DFT results

Sc5Se4S [Immm] / DFT (PBEsol) / N(E) within ~0.4 eV of EF 0.596 states/eV per atom
Co2Fe7 [P-3m1, no. 164], gold replacing iron (Au_Fe) (next to 4 Co and 4 Fe), 1 in 28 / DFT (PBEsol) / N(E) within ~0.4 eV of EF 0.819 states/eV per atom / near-EF spin polarization -0.44 % / total spin magnetic moment of the cell 79.47 μ_B / maximum spin magnetic moment on a single atom 2.611 μ_B
AgPt2Mo9 [P2/m, no. 10], niobium replacing molybdenum (Nb_Mo) (site 2 of 4), 1 in 18 / HSE06 hybrid DFT / N(E) within ~0.4 eV of EF 0.618 states/eV per atom
Ti2GaC MAX phase [P63/mmc], Cu substituting for Ga, 25% Cu / WC / N(E) within ~0.4 eV of EF 0.518 states/eV per atom
Mn13Si3 [Pm-3m, no. 221], neutral silicon antisite on the manganese site (Si_Mn) (site 2 of 4), 32-atom cell / r2SCAN meta-GGA (remark: doubtful) / N(E) within ~0.4 eV of EF 0.587 states/eV per atom / near-EF spin polarization 99.17 % / total spin magnetic moment of the cell 11 μ_B / maximum spin magnetic moment on a single atom 3.093 μ_B
WS2 [Pmn21, no. 31] / rVV10 / N(E) within ~0.4 eV of EF 0.314 states/eV per atom
GaPd2RhSc4 [R-3m, no. 166], silver replacing palladium (Ag_Pd), 1 in 8 / SOGGA / N(E) within ~0.4 eV of EF 0.641 states/eV per atom
Ti2NbSi2C5 [P3m1, no. 156], neutral vacancy on the carbon sublattice (V_C) (next to 3 Nb and 1 Si), 30-atom cell / r²SCAN+SOC / N(E) within ~0.4 eV of EF 0.320 states/eV per atom
Co4IrZr [F-43m, no. 216] / TM / N(E) within ~0.4 eV of EF 1.187 states/eV per atom / near-EF spin polarization -59.65 % / maximum spin magnetic moment on a single atom 1.569 μ_B
CuAl2-type Ta2Ni [I4/mcm], Na substituting for Ta, 1 in 16 / HSEsol / N(E) within ~0.4 eV of EF 0.656 states/eV per atom
La2Pd3NiGa2 [P3m1] / optB88-vdW / N(E) within ~0.4 eV of EF 0.606 states/eV per atom
Hf3Cu2Zn3 [P-62m], Fe substituting for Cu, 1 in 6 / DFT (PBEsol) / N(E) within ~0.4 eV of EF 0.726 states/eV per atom
Mg8YZn4 [I4/mmm], Cu substituting for Mg (14-fold site), 1 in 32 / r2SCAN meta-GGA / N(E) within ~0.4 eV of EF 0.322 states/eV per atom
AgPd3Ca2 [R-3m, no. 166] / DFT-LDA / N(E) within ~0.4 eV of EF 0.420 states/eV per atom
Ga4InCu3Y2 [P-4m2, no. 115] / HSE06 hybrid DFT / N(E) within ~0.4 eV of EF 0.301 states/eV per atom
NiRu5 [R32, no. 155], cobalt replacing nickel (Co_Ni), 1 in 4 / HSE06 hybrid DFT / N(E) within ~0.4 eV of EF 0.711 states/eV per atom
Y2LuNi3In3 [Amm2] / optPBE-vdW / N(E) within ~0.4 eV of EF 0.694 states/eV per atom
SrLaRu2Si2 [P4mm], neutral Ru-on-La antisite, 24-atom cell / DFT-LDA / N(E) within ~0.4 eV of EF 0.756 states/eV per atom
Al6Ni5Pt [Pmmm, no. 47] / HSE12s / N(E) within ~0.4 eV of EF 0.285 states/eV per atom
Ir4ZrMg3 [P4/mmm, no. 123], neutral vacancy on the magnesium sublattice (V_Mg) (site 1 of 3), 32-atom cell / GAM / N(E) within ~0.4 eV of EF 0.535 states/eV per atom
Al3GaPt4Sr2 [C222, no. 21], lanthanum replacing strontium (La_Sr), 1 in 6 / HSE06 hybrid DFT / N(E) within ~0.4 eV of EF 0.419 states/eV per atom
SnInNi6Sc8 [P2/m, no. 10] / vdW-DF2 / N(E) within ~0.4 eV of EF 0.737 states/eV per atom
Al4MgCa [F-43m, no. 216] / r²SCAN+rVV10 / N(E) within ~0.4 eV of EF 0.442 states/eV per atom
TaBa2As3 [Cmcm, no. 63] / N12-SX / N(E) within ~0.4 eV of EF 0.211 states/eV per atom
ZnRh4La2Ge3 [P-4m2, no. 115] / r²SCAN+SOC / N(E) within ~0.4 eV of EF 0.579 states/eV per atom
MnFe2Si [Fm-3m], Cr substituting for Mn, 1 in 8 / HSE06 hybrid DFT (remark: doubtful: the cell isn't fully relaxed) / N(E) within ~0.4 eV of EF 0.152 states/eV per atom / near-EF spin polarization 97.95 % / total spin magnetic moment of the cell 23 μ_B / maximum spin magnetic moment on a single atom 3.698 μ_B
CrTiHf2N4 [I-4m2, no. 119], neutral chromium antisite on the titanium site (Cr_Ti), 32-atom cell / r2SCAN meta-GGA (remark: doubtful) / N(E) within ~0.4 eV of EF 0.349 states/eV per atom / near-EF spin polarization 18.21 % / total spin magnetic moment of the cell 13.13 μ_B / maximum spin magnetic moment on a single atom 2.798 μ_B
Mo3TaS3Se5 [P3m1, no. 156] / r²SCAN+rVV10 / N(E) within ~0.4 eV of EF 0.222 states/eV per atom
AlRu2W [Fm-3m, no. 225], neutral vacancy on the ruthenium sublattice (V_Ru), 32-atom cell / HSE06 hybrid DFT / N(E) within ~0.4 eV of EF 0.723 states/eV per atom
Zn4PdY [F-43m, no. 216] / r2SCAN meta-GGA / N(E) within ~0.4 eV of EF 0.516 states/eV per atom
CsCl-type CoGa, Co-site Na, 1 in 16 / r2SCAN meta-GGA (remark: doubtful: the cells may be in different spin or electronic states, so their differences needn't come from the stated change) / N(E) within ~0.4 eV of EF 0.485 states/eV per atom
Pt3CoFe2 [Cmmm, no. 65] / r2SCAN meta-GGA / N(E) within ~0.4 eV of EF 0.636 states/eV per atom / near-EF spin polarization -53.43 % / maximum spin magnetic moment on a single atom 3.366 μ_B